Simulation summary

Calculations on the (001) surface plane of tetragonal FeAuZn [P4/nmm, No. 129] (9.5 Å thick film) with PBEsol+DMFT yield a largest lasting moment of a d shell in the paramagnet of 1.910 μB and a largest instantaneous moment of a d shell of 2.361 μB.